DFT results

When the reaction HCOOH* + Cl* → HCOO* + HCl* on Ru(0001) precovered with 5.9 Cl per nm² (1.02 nm² surface supercell) is calculated with optB88-vdW//rev-vdW-DF2 (remark: the same calculation in rev-vdW-DF2 missed its lab check on clean surfaces' barriers; the saddle is mainly another motion than the bond's breaking), the activation energy relative to the separately adsorbed reactants is 0.87 eV, the reverse activation barrier from the separately adsorbed products is 0.59 eV and the TS energy shift, covered minus clean surface, gas-referenced is 0.44 eV.
We ran r2SCAN molecular dynamics on the recoil ejection of H from the surface of (2×1)-reconstructed Si0.5Ge0.5(100) surface with one H bonded to each dimer atom and 2.4 HF per nm² added afterward (PKA: H with 1 H–Ge bond to the surface, depth from topmost atom: 1.66 Å, E_PKA = 3.349 eV, direction: outward normal, cell: 1.22 nm², temperature: 0 K, one trajectory) and found that its normal component of the H kinetic energy after 2.25 fs is 2.32 eV, its normal component of the H kinetic energy after 5.24 fs is 1.01 eV, its normal component of the H kinetic energy after 9.71 fs is 0.45 eV, its normal component of the H kinetic energy after 16.05 fs is 0.22 eV and its normal component of the H kinetic energy after 24.2 fs is 0.14 eV.
When Mn dopant at the coincident-lattice interphase boundary between Ir(111) and body-centred cubic Ta(110) (areal solute density 1/0.77 nm⁻², commensurate 6:5 surface cells, θ = 19.5°, ε(Ta) = 0.8%, -1.3%) is calculated with DFT-PBEsol (remark: not checked against measurements; an idealized interface, with no sites tried inside the Ta), the minimum segregation energy over all sites, relative to a substitutional site in bulk Ir (negative if bound) is 0.02 eV.
We ran DD-RSH-CAM on Pb on Ga's site in Ga3AlP4 (space group P-43m) (an ordered alloy) (remark: this method missed its lab check on levels) and found that its emission linewidth at 300 K for hole capture by the 0 charge state is 0.26 eV.